Calculated properties

r2SCAN predicts that amorphous InGaZnO4 with one O atom replaced by N (O site originally coordinated by Ga (1.92 Å) and three Zn (1.94, 1.99 and 2.06 Å)) (remark: a learned potential made the glass; not checked against measurements, and a related check on crystals missed; the RPA puts such levels lower in energy; one site in one model) has a transition level below conduction band (+1/-1) of 1.04 eV.